Task: estimate the r2SCAN+rVV10 result for Rb3HClF (P21/m).
Answer: mean Bader basin volume (Rb) 28.7 Å³, mean Bader basin volume (H) 22.6 Å³, mean Bader basin volume (Cl) 38.3 Å³ and mean Bader basin volume (F) 19.4 Å³